DFT results

formula	symmetry	theory	absorptive part of the interband relative permittivity at 0.5 eV	absorptive part of the interband relative permittivity at 0.75 eV	absorptive part of the interband relative permittivity at 1 eV	absorptive part of the interband relative permittivity at 1.25 eV	absorptive part of the interband relative permittivity at 1.5 eV	absorptive part of the interband relative permittivity at 2 eV
YPd2In7	I4/mmm	r2SCAN meta-GGA	65	40	39	33	35	25